Calculated properties

| Crystal | Case | Functional | Remark | Vertical emission energy if radiative (hole capture at charge -2) [eV] |
|---|---|---|---|---|
| m-HfO2 | Zr_Hf–V_O complex, at the O site with 4 Hf neighbors (average distance 2.20 Å), spin moment 1 μB in the -1 charge state and 0 μB in the -2 charge state | HISS | the spin is unsure; the host also self-traps holes; such values missed their lab check | 5.61 |